Simulation summary

GaAlAsSb (space group R3m)
functional: DFT-PBEsol
CBM effective mass: 0.08 m_e

NaAlSiO4 (space group P63)
functional: mBJ
CBM effective mass: 0.59 m_e

tetragonal BiOBr (space group P4/nmm), +2.4% biaxial strain in the (001) plane
functional: DFT (LDA)
CBM effective mass: 0.43 m_e

barium zinc tungsten oxide Ba$_2$ZnWO$_6$ (space group Fm$\bar{3}$m), ε = +2.4% along [110], all other strain components zero
functional: DFT-PBEsol
remark: doubtful
CBM effective mass: 1.43 m_e

half-Heusler YPtSb, (001) in-plane biaxial strain of -2%
functional: DFT-PBEsol
CBM effective mass: 0.07 m_e

ordered WSe$_{1.5}$Te$_{0.5}$ (space group P3m1), (0001) in-plane biaxial strain of -0.5%
functional: rev-vdW-DF2
CBM effective mass: 0.46 m_e

lanthanum lead tantalum oxide LaPb$_2$TaO$_6$ (space group C2/m)
functional: DFT-PBEsol
CBM effective mass: 0.36 m_e

hafnium tin platinum sulfide Hf$_2$SnPtS$_8$ (space group P2/m), -2.4% strain applied along the [100] axis
functional: PBE+D3(BJ)
CBM effective mass: 0.46 m_e